PBEsol on HSE06 geometries predicts that Ga-site B complexed with Ga-site Be (B_{Ga}–Be_{Ga}) in wurtzite gallium nitride (charge 0, spin 1/2, about Cs symmetry, nucleus: Ga with 4 N at 1.94 to 1.98 Å, 4.02 Å from the atom with the most spin, mean of 2 alike) (remark: the isotropic part lacks core polarization) has a Fermi contact term for ⁶⁹Ga of 3.63 MHz and a dipolar hyperfine coupling T(⁶⁹Ga) (A∥ = A_iso + 2T) of 3.25 MHz.
ωB97M-V/SMD//B3LYP-D4 gives the attack of NH₂OH through O that cleaves the Si-N bond of Si(NH₂)₂(OH)-NHSiH₃ (cluster model of Si3N4) in water (associative attack at 1 molar etchant, with 3 more water molecules included explicitly) (remark: this method missed its lab check; a deeper minimum may come first, from which it would be higher; ωB97M-V's Si-N barriers are far below those from measured etch rates) a log₁₀(k_TST/s⁻¹) per bond (25 °C, [etchant] = 1 M) of 2.2 and a decimal logarithm of the second-order Eyring rate coefficient per bond in dm³ mol⁻¹ s⁻¹ at 25 °C and infinite dilution of 2.2.
r2SCAN+rVV10 predicts that the etch step (*Ge)GeF3 + HF(g) + NH3(g) → *GeH + GeF4(g) + NH3(g) (HF breaking the last Ge-Ge back bond, with NH3 as the proton's relay; once the site has reacted with 2 HF) on Ge(111) with a single hydrogen atom chemisorbed on each first-layer germanium atom (computational cell spanning 1.25 nm² in the surface plane) (remark: may include the relief of strain in an etched pit) has a shift in the out-of-plane dipole per cell relative to the pre-step surface (positive toward vacuum, after reaction and loss of any volatile product) of 0.51 e Å.
r2SCAN+rVV10 gives Pca2₁ ZrO₂ with Mg on 6.25% and Ta on 12.5% of the cation sites (stress-free, one Zr₂₆Ta₄Mg₂O₆₄ SQS, monodomain, 1 = long axis, 3 = polarization direction with fluorite as the nonpolar reference) a clamped-ion e33 of 0.62 C/m², an internal-strain term of e33 of -2.36 C/m² and an elastic constant C33 without internal-strain relaxation of 432 GPa.
HSE06 on r2SCAN+rVV10 geometries predicts that a (110) superlattice of perovskite SrTiO3 and SrZrO3 (3 and 1 cation planes in turn, stress-free) (remark: not checked against measurements) has a total energy relative to the perovskite end members (0.75 SrTiO₃ + 0.25 SrZrO₃) of 74.0 meV per formula unit.
r²SCAN predicts that wurtzite Al0.67Sc0.33N with Zn on 2.08% of the cation sites and O on 2.08% of the anion sites (stress-free, one quasi-random Al31Sc16ZnN47O cell, lowest unconstrained path found for polarization reversal in 48 formula units) (remark: not checked against measurements) has a switching barrier Eb of 59.2 meV per formula unit.
r²SCAN predicts that an O atom (bonded to 1 Ga and 3 Zn; 3.26 Å from the defect) at interstitial H (charge -1; as a hydroxyl; nearest metals Ga at 2.4 Å, Zn at 2.5 Å, Ga at 2.7 Å, Zn at 2.8 Å and Ga at 2.9 Å) in amorphous Ga-Zn oxide (Ga:Zn = 2:1) (remark: such values missed their lab check; a learned potential made the glass; metals trap two of the electrons; includes a lasting rearrangement of the glass; the sign means little, as η is near 1) has a C_Q(¹⁷O) of -2.06 MHz and a quadrupole asymmetry parameter η of 0.95.
HSE06 (partly with r2SCAN force constants) + T-matrix and Boltzmann transport predicts that B on In's site in wurtzite InN (P63mc) (charge +1, 1 unpaired electron, B relaxed off the site, no free-carrier scattering, 1e20 defects/cm³, averaged over directions) (remark: the same calculation in r2SCAN missed its lab check on dopants that give free carriers; leaves out scattering by the defect's spin or reorientation; from a small supercell, whose images affect the defect strongly) has a lattice thermal conductivity at 300 K with defect scattering from the mass difference only of 75.2 W/mK.